DFT results

When the O self-interstitial (Oᵢ) in cubic zirconium oxysulfide is calculated with r2SCAN with HSE06 band edges, the zero phonon line (hole capture at charge -2) is 2.35 eV, the relaxation energy (hole capture at charge -2) is 1.24 eV, the emission peak if radiative (hole capture at charge -2) is 1.10 eV and the emission width at 300 K (hole capture at charge -2) is 0.64 eV.
We ran r²SCAN on a (0 0 1)-oriented NbRh surface in P2/m (terminated by NbRh over NbRh) and found that its surface energy is 2.35 J/m².
When a (1 0 1)-oriented α-potassium hydrogen difluoride surface in I4/mcm (terminated by a half-occupied layer of K over F, from the bulk band edges) is calculated with HSE, the ionization potential is 8.76 eV.
We ran r²SCAN on a (0 1 1)-oriented CuInTiS₄ surface in Imma (terminated by a half-occupied layer of In over Cu) and found that its tensile surface stress averaged over directions is 0.2 N/m.